Task: estimate the LDA+U result for a neutral Co interstitial in CoTeBr in C2/m (36-atom cell).
Answer: cell spin magnetic moment 19 μ_B and max. atomic spin moment m_s 2.058 μ_B

Q: What does HSE give for MgZn6Se7 in R3m?
A: The calculated largest spacing between adjacent energy levels near the Fermi level is 2.490 eV and the calculated highest occupied to lowest unoccupied eigenvalue gap is 2.490 eV.

Q: What does GGA-PBEsol give for C14 Laves phase Na₂Ba?
A: The density of states within about 0.4 eV of the Fermi energy is 0.823 states/eV per atom.

Q: What does r²SCAN give for Zn substituting for Al (next to 4 Rh and 4 Ru) in Ru3RhAl4 in P4/mmm (1 in 16)?
A: The unit cell dimension a is 2.977 Å, the c-axis length is 11.95 Å, the average bond length at the dopant site (8 nearest neighbors) is 2.591 Å and the relative variation of the volume per atom is 0.047 %.

Q: What does vdW-DF-cx give for rhombohedral LiSr₃IrO₆ in R-3c, no. 167?
A: The density of states within about 0.4 eV of the Fermi energy is 0.414 states/eV per atom, the spin polarisation near the Fermi level is -43.56 % and the max. atomic spin moment m_s is 1.030 μ_B.

Q: What does N12 give for a neutral zirconium-site vacancy (V_Zr) in orthorhombic Sc₂ZrCoCu₂Al₃ in Amm2, no. 38 (36-site supercell)?
A: The density of states within about 0.4 eV of the Fermi energy is 0.869 states/eV per atom.

Q: What does PBEsol+DMFT give for the cubic LiZrRhSn (110) surface in F-43m, no. 216 (6.8 Å slab)?
A: The maximum PM-phase persistent d-shell moment is 0.039 μ_B, the largest instantaneous d-shell magnetic moment is 1.209 μ_B and the mass enhancement factor is 1.020.

Q: What does WC give for the monoclinic TiAg₂Cu₃Al₄ (010) surface in Cm, no. 8 (8.3 Å slab)?
A: The density of states within about 0.2 eV of the Fermi energy is 0.499 states/eV per atom.